rVV10 predicts that a sheet of Co2NiTe6 in P-31m (1 layer) has a vacuum work function of 5.0 eV.
r²SCAN gives In6TeO12 in R-3 a threshold energy for strong absorption (10 per micrometer) of 3.680 eV, a R at 589 nm of 13.18 %, a real refractive index (589 nm) of 2.140, an extinction coefficient k at 589 nm of 0.012, a real refractive index (193 nm) of 2.147 and an extinction coefficient k at 193 nm of 0.569.